Simulation summary

Task: estimate the AM05 result for Sr₂MgCd₃Sb₂Bi₂ [Cm] (remark: doubtful: it includes the strain energy of another functional's geometry).
Answer: SrMg₂SbBi–SrCd₂SbBi mixing energy (P3m1 endmembers as reference) -2.888 meV per atom